First-principles data

Compound & Symmetry & Functional & Near-Fermi-level density of states (DOS, window half-width ≈ 0.4 eV) [states/eV per atom] \\
\hline
Y2Cu3Zn4Al & P-4m2, No. 115 & SOGGA & 0.550 \\